When MgTiSb2O8 (Cmmm) (temperature: 300, grain: 20) is calculated with Boltzmann equation in PET-MAD, on a structure that the potential relaxed and DFT didn't, the average lattice thermal conductivity at room temperature for a grain size of 20 nm (BTE, machine-learning potential) is 7.03 W/m-K.